Th3U2Pd2Pt13 in C2/m was studied in r²SCAN+rVV10, where its net magnetic moment μ equals 0.00 μB per atom.
NiFe3O6 in Pc was studied in r²SCAN+U, where its net magnetic moment μ equals 0.00 μB per atom.
Ba2Sb in I4/mmm was studied in DFT-PBE, where its net magnetic moment μ equals 0.22 μB per atom.
Within DFT-PBE, CaGeB3 in C2/m is found to have a net magnetic moment μ of 0.00 μB per atom.
BaLa2Mo2O3N4 in I4/mmm was studied in r²SCAN+rVV10, where its net magnetic moment μ equals 0.00 μB per atom.
Cu2ZnTiS4 in I-4 was studied in DFT-HSE06, where its net magnetic moment μ equals 0.00 μB per atom.
LiCuGe3Te4 in P3m1 was studied in r²SCAN+D4, where its net magnetic moment μ equals 0.00 μB per atom.
Within r²SCAN+rVV10, Cs2LuAuBr6 in Fm-3m is found to have a net magnetic moment μ of 0.00 μB per atom.
Within DFT-r2SCAN, Ca3IrO6 in R-3c is found to have a net magnetic moment μ of 0.00 μB per atom.
Ni4BeAlSi4 in P-3m1 was studied in DFT-r2SCAN, where its net magnetic moment μ equals 0.00 μB per atom.
U4Ru6Ir7 in C2/m was studied in DFT-r2SCAN, where its net magnetic moment μ equals 0.00 μB per atom.
Within DFT-PBE, Zr2Mn3Sn in R-3m is found to have a net magnetic moment μ of 0.23 μB per atom.
K2ZnF4 in I4/mmm was studied in DFT-r2SCAN, where its net magnetic moment μ equals 0.00 μB per atom.
Within r²SCAN+D4, CuThNTe in P4/nmm is found to have a net magnetic moment μ of 0.00 μB per atom.
Cs3Mn5O12 in Pm was studied in r²SCAN+U (remark: the magnetic order is undecided), where its net magnetic moment μ equals 0.00 μB per atom.
Cr2Fe3Ni9P7 in P-6 was studied in DFT-r2SCAN (remark: the magnetic order is undecided), where its net magnetic moment μ equals 0.40 μB per atom.
Within DFT-r2SCAN, Ni3Ga in Fm-3m is found to have a net magnetic moment μ of 0.00 μB per atom. Experimentally, Ni3Ga (Pm-3m) has a saturation moment per atom of 0.122 μB (doped with 1 at.% Fe; printed per Fe atom, magnetization).
RbNaHfF6 in F-43m was studied in DFT-r2SCAN, where its net magnetic moment μ equals 0.00 μB per atom.
Within r²SCANh, Li7SiSb in P3m1 is found to have a net magnetic moment μ of 0.00 μB per atom.
Within r²SCAN+rVV10, Pd3Pb2Te2 in Pmmn is found to have a net magnetic moment μ of 0.00 μB per atom.
Within r²SCAN+rVV10, TlRaO2Br in P4mm is found to have a net magnetic moment μ of 0.00 μB per atom.
CrMn6C3 in P63mc was studied in DFT-PBE, where its net magnetic moment μ equals 0.00 μB per atom.
Within DFT-PBE, LiBa2InO4 in Fddd is found to have a net magnetic moment μ of 0.00 μB per atom.
P4O9 in R-3c was studied in r²SCAN+rVV10, where its net magnetic moment μ equals 0.00 μB per atom.